Calculations on an H atom (neighbours Ga at 1.54 Å (which has 3 O), Ga at 2.02 Å (5 O); nearest O at 2.32 and 2.46 Å) at an O vacancy holding one H (charge 0; as H on metal; the missing O was bonded to 3 Ga; nearest metals Ga at 1.9 Å, Ga at 1.9 Å, Ga at 2.5 Å, Ga at 3.3 Å and Ga at 3.5 Å) in amorphous indium gallium oxide with an atomic In:Ga ratio of 1:5 with HSE06 on r²SCAN geometries (remark: not checked against measurements; a learned potential made the glass; this form is never the stable one in HSE06) yield a ¹H Fermi contact hyperfine coupling of 3.8 MHz, a weakest principal hyperfine coupling to the hydrogen-1 nucleus of 2.5 MHz, a ¹H HFCC (intermediate-magnitude principal component) of 2.9 MHz and a largest-magnitude principal value of the ¹H hyperfine tensor of 6.2 MHz.
Calculations on an H atom (neighbours In at 1.91 Å (which has 3 O), Zn at 1.99 Å (4 O), Zn at 2.07 Å (4 O); nearest O at 2.47 and 2.48 Å) at an O vacancy with one H 3.6 Å away (charge 0; as H on metal; the missing O was bonded to 3 In; the metals nearest to the vacant site are In at 2.0 Å, In at 2.0 Å, In at 2.7 Å, In at 3.4 Å and In at 3.5 Å) in amorphous indium zinc oxide with an atomic In:Zn ratio of 2:1 with r²SCAN (remark: not checked against measurements; a learned potential made the glass; it may ionize in a larger cell; this form is never the stable one in HSE06) yield a ¹H Fermi contact hyperfine coupling of 54.9 MHz, a weakest principal hyperfine coupling to the hydrogen-1 nucleus of 53.7 MHz, a ¹H HFCC (intermediate-magnitude principal component) of 54.0 MHz and a largest-magnitude principal value of the ¹H hyperfine tensor of 57.0 MHz.
With r²SCAN, we obtain for an H atom (neighbours Zn at 1.71 Å (which has 3 O), Zn at 1.73 Å (4 O); nearest O at 2.61 and 2.62 Å) at an O vacancy with one H 2.1 Å away (charge 0; as H on metal; the missing O was bonded to 4 Zn; the metals nearest to the vacant site are Zn at 1.9 Å, Zn at 2.0 Å, Zn at 2.1 Å, Zn at 2.4 Å and Zn at 2.7 Å) in amorphous indium zinc oxide with an atomic In:Zn ratio of 1:5 (remark: not checked against measurements; a learned potential made the glass; it may ionize in a larger cell; this form is never the stable one in HSE06) a ¹H Fermi contact hyperfine coupling of 51.8 MHz, a weakest principal hyperfine coupling to the hydrogen-1 nucleus of 50.4 MHz, a ¹H HFCC (intermediate-magnitude principal component) of 50.5 MHz and a largest-magnitude principal value of the ¹H hyperfine tensor of 54.6 MHz.
With HSE06 on r²SCAN geometries, we obtain for an H atom (neighbours Ga at 1.72 Å (which has 4 O), Zn at 1.74 Å (3 O); nearest O at 2.48 and 2.61 Å) at an O vacancy holding one H (charge 0; as H on metal; the missing O was bonded to 2 Ga and 1 Zn; nearest metals Ga at 1.7 Å, Zn at 2.0 Å, Ga at 2.3 Å, Zn at 3.0 Å and Zn at 3.4 Å) in a-InGaZnO₄ at a low density of 5.24 g/cm³ (remark: not checked against measurements; a learned potential made the glass; it may ionize in a larger cell; this form is never the stable one in HSE06) a ¹H Fermi contact hyperfine coupling of 8.1 MHz, a weakest principal hyperfine coupling to the hydrogen-1 nucleus of 6.9 MHz, a ¹H HFCC (intermediate-magnitude principal component) of 7.3 MHz and a largest-magnitude principal value of the ¹H hyperfine tensor of 10.1 MHz.
With LAK on r²SCAN geometries, we obtain for an H atom (neighbours Ga at 1.63 Å (which has 4 O), Zn at 1.74 Å (3 O); nearest O at 2.62 and 2.67 Å) at an O vacancy holding one H (charge 0; as H on metal; the missing O was bonded to 2 Ga and 1 Zn; nearest metals Ga at 1.6 Å, Zn at 1.8 Å, Ga at 3.0 Å, Zn at 3.3 Å and Ga at 3.4 Å) in amorphous gallium zinc oxide with an atomic Ga:Zn ratio of 2:1 (remark: not checked against measurements; a learned potential made the glass; this form is never the stable one in HSE06) a ¹H Fermi contact hyperfine coupling of 1.2 MHz, a weakest principal hyperfine coupling to the hydrogen-1 nucleus of -0.2 MHz, a ¹H HFCC (intermediate-magnitude principal component) of 0.4 MHz and a largest-magnitude principal value of the ¹H hyperfine tensor of 3.6 MHz.
Calculations on an H atom (neighbours Ga at 1.61 Å (which has 3 O), In at 2.07 Å (4 O); nearest O at 2.46 and 2.53 Å) at an O vacancy holding one H (charge 0; as H on metal; the missing O was bonded to 2 In and 2 Ga; nearest metals In at 1.8 Å, Ga at 2.1 Å, In at 2.5 Å, Ga at 2.9 Å and In at 3.0 Å) in amorphous indium gallium oxide with an atomic In:Ga ratio of 2:1 with HSE06 on r²SCAN geometries (remark: not checked against measurements; a learned potential made the glass; it may ionize in a larger cell; this form is never the stable one in HSE06) yield a ¹H Fermi contact hyperfine coupling of 101 MHz, a weakest principal hyperfine coupling to the hydrogen-1 nucleus of 94.0 MHz, a ¹H HFCC (intermediate-magnitude principal component) of 97.0 MHz and a largest-magnitude principal value of the ¹H hyperfine tensor of 112 MHz.
With HSE06 on r²SCAN geometries, we obtain for an H atom (neighbours Zn at 1.67 Å (which has 3 O), Zn at 1.68 Å (3 O); nearest O at 2.52 and 2.65 Å) at an O vacancy holding one H (charge 0; as H on metal; the missing O was bonded to 1 Ga and 3 Zn; nearest metals Zn at 1.7 Å, Zn at 2.0 Å, Ga at 2.2 Å, Zn at 2.7 Å and Zn at 3.0 Å) in amorphous gallium zinc oxide with an atomic Ga:Zn ratio of 1:1 (remark: not checked against measurements; a learned potential made the glass; it may ionize in a larger cell; this form is never the stable one in HSE06) a ¹H Fermi contact hyperfine coupling of 22.8 MHz, a weakest principal hyperfine coupling to the hydrogen-1 nucleus of 21.1 MHz, a ¹H HFCC (intermediate-magnitude principal component) of 21.3 MHz and a largest-magnitude principal value of the ¹H hyperfine tensor of 25.9 MHz.
With r²SCAN, we obtain for an H that isn't a hydroxyl's at an O vacancy holding one H (charge 0; with one electron trapped on metals) in amorphous In-Ga-Zn-O (In:Ga:Zn = 1:4:1) (remark: not checked against measurements; a learned potential made the glass; such forms are almost never the stable ones; most sites may ionize in a larger cell; some sites aren't minima in HSE06; some sites have a separate and much higher structure than the next lower charge's) an average isotropic ¹H HFCC for 21 sites of 78 MHz, a ¹H hyperfine Fermi contact term (minimum over 21 sites) of -20 MHz, an isotropic part of the ¹H hyperfine tensor (highest value among 21 sites) of 635 MHz, a standard deviation (1σ) of the ¹H isotropic hyperfine coupling constant over 21 sites of 148 MHz, an a_iso(¹H), mean of 4 sites with 1 Ga bonded of 37 MHz and an a_iso(¹H), mean of 9 sites with 2 Ga bonded of 99 MHz.
Calculations on an H atom (neighbours In at 1.91 Å (which has 4 O), In at 1.96 Å (5 O); nearest O at 2.62 and 2.71 Å) at an O vacancy holding one H (charge 0; as H on metal; the missing O was bonded to 4 In; nearest metals In at 1.8 Å, In at 2.4 Å, In at 2.7 Å, In at 2.7 Å and Zn at 3.4 Å) in amorphous In-Zn oxide (In:Zn = 5:1) with HSE06 on r²SCAN geometries (remark: not checked against measurements; a learned potential made the glass; it may ionize in a larger cell; this form is never the stable one in HSE06) yield a ¹H Fermi contact hyperfine coupling of 55.9 MHz, a weakest principal hyperfine coupling to the hydrogen-1 nucleus of 53.3 MHz, a ¹H HFCC (intermediate-magnitude principal component) of 53.5 MHz and a largest-magnitude principal value of the ¹H hyperfine tensor of 60.9 MHz.
Calculations on an H atom (neighbours Ga at 1.68 Å (which has 4 O), Zn at 1.76 Å (4 O); nearest O at 2.43 and 2.51 Å) at an O vacancy with one H 2.3 Å away (charge 0; as H on metal; the missing O was bonded to 3 Ga; the metals nearest to the vacant site are Ga at 1.8 Å, Ga at 2.0 Å, Ga at 2.2 Å, Ga at 3.1 Å and Zn at 3.4 Å) in amorphous Ga-Zn oxide (Ga:Zn = 5:1) with HSE06 on r²SCAN geometries (remark: not checked against measurements; a learned potential made the glass; this form is never the stable one in HSE06) yield a ¹H Fermi contact hyperfine coupling of 43.7 MHz, a weakest principal hyperfine coupling to the hydrogen-1 nucleus of 41.3 MHz, a ¹H HFCC (intermediate-magnitude principal component) of 41.8 MHz and a largest-magnitude principal value of the ¹H hyperfine tensor of 48.1 MHz.
With HSE06 on r²SCAN geometries, we obtain for an H atom (neighbours Zn at 1.64 Å (which has 3 O), In at 2.15 Å (4 O); nearest O at 2.78 and 2.79 Å) at an O vacancy holding one H (charge 0; as H on metal; the missing O was bonded to 2 In and 2 Zn; nearest metals In at 1.9 Å, Zn at 2.2 Å, In at 2.3 Å, Zn at 2.3 Å and In at 3.3 Å) in amorphous In-Ga-Zn-O (In:Ga:Zn = 4:2:3) (remark: not checked against measurements; a learned potential made the glass; this form is never the stable one in HSE06) a ¹H Fermi contact hyperfine coupling of 96 MHz, a weakest principal hyperfine coupling to the hydrogen-1 nucleus of 93.0 MHz, a ¹H HFCC (intermediate-magnitude principal component) of 94.0 MHz and a largest-magnitude principal value of the ¹H hyperfine tensor of 101 MHz.
Calculations on an H atom (neighbours Ga at 1.56 Å (which has 3 O), Ga at 2.06 Å (4 O); nearest O at 2.38 and 2.54 Å) at an O vacancy with one H 3.7 Å away (charge 0; as H on metal; the missing O was bonded to 3 Ga; the metals nearest to the vacant site are Ga at 1.8 Å, Ga at 1.9 Å, In at 2.7 Å, Ga at 2.9 Å and Ga at 3.8 Å) in amorphous indium gallium oxide with an atomic In:Ga ratio of 1:2 with LAK on r²SCAN geometries (remark: not checked against measurements; a learned potential made the glass; this form is never the stable one in HSE06) yield a ¹H Fermi contact hyperfine coupling of 8.8 MHz, a weakest principal hyperfine coupling to the hydrogen-1 nucleus of 7.6 MHz, a ¹H HFCC (intermediate-magnitude principal component) of 8.4 MHz and a largest-magnitude principal value of the ¹H hyperfine tensor of 10.5 MHz.